Computed values

According to r2SCAN, the (110) surface of CsCl-type LaIn (Pm-3m) (ending in LaIn over LaIn) has a work function of 2.97 eV.